Computed values

formula & symmetry & system & method & remark & result \\
\hline
monoclinic hafnia & P2$_1$/c, no. 14 & $\mathrm{Si_{Hf}}$–$\mathrm{N_{O}}$ center, charge +3, on the O site with 3 Hf at 2.04 to 2.14 Å & r²SCAN & such values missed their lab check, which had only other elements; the frozen core may make Hf's shifts 10 to 20% too large & initial-state Hf 4f binding-energy shift from the perfect crystal (one atom 2.8 Å from the defect's centre) 0.79 eV; initial-state Hf 4f binding-energy shift from the perfect crystal (one atom 3.5 Å from the defect's centre) 0.72 eV \\
hafnon (hafnium silicate) & - & $\mathrm{Si_{Hf}}$ center, charge 0 & r²SCAN & such values missed their lab check, which had only other elements & initial-state Hf 4f binding-energy shift from the perfect crystal (one atom 3.3 Å from the defect's centre) 0.12 eV; initial-state Hf 4f binding-energy shift from the perfect crystal (one atom 3.6 Å from the defect's centre) -0.01 eV \\
HfZrO$_4$ (HZO) & Pc, no. 7 & $\mathrm{H_{i}}$–$\mathrm{v_{O}}$ center, polar orthorhombic phase, Hf and Zr in alternate (001) planes, charge +1, on the O site with 2 Hf at 2.04 to 2.14 Å and 1 Zr at 2.17 Å & r²SCAN & such values missed their lab check, which had only other elements; the H fills the vacancy; the frozen core may make Hf's shifts 10 to 20% too large & initial-state Hf 4f binding-energy shift from the perfect crystal (one atom 2.1 Å from the defect's centre) 0.37 eV; initial-state Hf 4f binding-energy shift from the perfect crystal (one atom 2.2 Å from the defect's centre) 0.20 eV \\